First-principles data

Within r2SCAN, perovskite LaTiO2N in Imma is found to have an average partial charge on lanthanum by Bader partitioning of 2.06 e, an average partial charge on titanium by Bader partitioning of 2.22 e, an average partial charge on oxygen by Bader partitioning of -1.33 e and an average partial charge on nitrogen by Bader partitioning of -1.62 e.